Q: What does r²SCAN give for Ce4OS6 in P6_3mc?
A: The number of electrons in occupied 5d states per Ce atom is 1.7, the EF-referenced center of mass of the occupied Ce 5d partial DOS is -3.38 eV, the number of electrons in occupied 4f states per Ce atom is 1.1, the EF-referenced center of mass of the occupied Ce 4f partial DOS is -0.92 eV, the number of electrons in occupied 2p states per O atom is 4.7 and the EF-referenced center of mass of the occupied O 2p partial DOS is -4.38 eV.

Task: estimate the r²SCAN result for La3Ga2Si2 in C2/m.
Answer: number of electrons in occupied 4p states per Ga atom 2.1, EF-referenced center of mass of the occupied Ga 4p partial DOS -2.68 eV, number of electrons in occupied 3p states per Si atom 2.8 and EF-referenced center of mass of the occupied Si 3p partial DOS -2.57 eV

Q: What does r²SCAN give for Ca2CuAuAs2 in P-6m2?
A: The number of electrons in occupied 3d states per Cu atom is 9.8, the EF-referenced center of mass of the occupied Cu 3d partial DOS is -3.67 eV, the number of electrons in occupied 5d states per Au atom is 9.5, the EF-referenced center of mass of the occupied Au 5d partial DOS is -5.92 eV, the number of electrons in occupied 4s states per As atom is 1.7 and the EF-referenced center of mass of the occupied As 4s partial DOS is -12.02 eV.

Task: estimate the r²SCAN result for Ta3V8Al in R3m.
Answer: number of electrons in occupied 5d states per Ta atom 4.0, EF-referenced center of mass of the occupied Ta 5d partial DOS -1.58 eV, number of electrons in occupied 3d states per V atom 4.0, EF-referenced center of mass of the occupied V 3d partial DOS -1.32 eV, number of electrons in occupied 3p states per Al atom 2.6 and EF-referenced center of mass of the occupied Al 3p partial DOS -2.68 eV